DFT results

Crystal & Symmetry & System & Functional & Remark & Calculated band gap E$_{g}$ [eV] \\
\hline
La-Zn-Ga compound La$_{3}$Zn$_{2}$Ga & Cmmm, #65 & (100) slab, 10.5 Å thick layer & DFT-r2SCAN & - & 0.0 \\
Pt5Au & P4/mmm & (110) surface, 5.9 Å film & DFT-PBEsol & - & 0.0 \\
Sr2ZnAsSb & Cmc21 & - & DFT-PBEsol & doubtful: the gap is so narrow that the bands may be crossed or inverted & 0.1 \\
AuZn5 & P-62m & - & DFT-HSE06 & - & 0.0 \\